orthorhombic CdNaP (Pnma, No. 62) by HSE06 hybrid DFT -> volume 21.0 Å³/atom